Calculated properties

compound	space group	system	functional	remark	result
Li4SrN2	#141	-	DFT (r2SCAN)	-	root-mean-square displacement of Li along one axis at 298 K 0.117 angstrom; root-mean-square displacement of Sr along one axis at 298 K 0.093 angstrom; root-mean-square displacement of N along one axis at 298 K 0.095 angstrom
GeTeSe	#12	at T = 600 K	r2SCAN+rVV10	-	phonon frequency below which 50% of the heat is carried for a grain size of 100 nm 60 cm⁻¹; phonon frequency below which 90% of the heat is carried for a grain size of 100 nm 104 cm⁻¹
Mo2Se3S	#156	-	r2SCAN + SOC	The undoped crystal's own electrons and holes change the coefficient by 10 μV/K or more up to 10¹⁹ per cm³ at 900 K, and the second set's often at heavier doping and lower temperature too. Those values hang on the gap, and on giving electrons and holes the same relaxation time. r2SCAN usually makes a gap too narrow. HSE06 gives these bands a gap of 1.19 eV	electrical conductivity per relaxation time σ/τ of the undoped material at 600 K 0.0021 ×10¹⁸ per Ω m s; electrical conductivity per relaxation time σ/τ of the undoped material at 900 K 0.056 ×10¹⁸ per Ω m s
KDy(CO3)2	C2/c	-	DFT (r2SCAN)	-	E_f -2.3 eV per atom
C12H12F4O8Zn	#2	holes	r2SCAN + SOC	The holes are so heavy that they may hop rather than move in bands, which the calculation assumes	thermopower at 600 K for a doping level of 1e+18 cm⁻³ 759 μV K⁻¹; thermopower at 600 K for a doping level of 1e+19 cm⁻³ 561 μV K⁻¹; thermopower at 600 K for a doping level of 1e+20 cm⁻³ 362 μV K⁻¹; thermopower at 600 K for a doping level of 1e+21 cm⁻³ 158 μV K⁻¹
La2InGe2	P4/mbm	-	DFT (r2SCAN)	-	maximum phonon wavenumber 217 cm⁻¹; average phonon wavenumber 108 cm⁻¹; first-moment Debye temperature 208 K; largest phonon DOS gap 35 cm⁻¹; ZPVE 20.2 meV/atom; constant-volume specific heat (Cv, 298 K) 0.226 J/(g K)
Cs2Li2ThTe4	C2/m	-	r2SCAN+rVV10	-	average on-site force constant of Cs 25 N/m; average on-site force constant of Li 37 N/m; average on-site force constant of Th 134 N/m; average on-site force constant of Te 68 N/m
Na2MgCl4	#55	at T = 300 K	DFT (r2SCAN)	-	upper cut-off frequency enclosing 50% of the integrated spectral thermal conductivity κ(ω) 61 cm⁻¹; upper cut-off frequency enclosing 90% of the integrated spectral thermal conductivity κ(ω) 189 cm⁻¹
HgIn4P4S	#160	-	r2SCAN + SOC	The undoped crystal's own electrons and holes change the coefficient by 10 μV/K or more up to 10¹⁸ per cm³ at 900 K, and the second set's often at heavier doping and lower temperature too. Those values hang on the gap, and on giving electrons and holes the same relaxation time. r2SCAN usually makes a gap too narrow. HSE06 gives these bands a gap of 1.16 eV	intrinsic Seebeck coefficient at 600 K -505 μV K⁻¹; intrinsic Seebeck coefficient at 900 K -330 μV K⁻¹
CuPO3	#148	electrons	HSE06 + SOC	-	thermopower at 900 K for a doping level of 1e+18 cm⁻³ -615 μV K⁻¹; thermopower at 900 K for a doping level of 1e+19 cm⁻³ -417 μV K⁻¹; thermopower at 900 K for a doping level of 1e+20 cm⁻³ -224 μV K⁻¹; thermopower at 900 K for a doping level of 1e+21 cm⁻³ -59 μV K⁻¹
α-HgI2	#137	-	HSE06 + SOC	-	intrinsic Seebeck coefficient at 900 K with DOS scattering -945 μV K⁻¹
SrGa12O19 magnetoplumbite	-	-	DFT (r2SCAN)	-	axial strain ε_a (%) at a volume strain of 1% 0.28; percent c-axis strain at 1% volumetric strain 0.44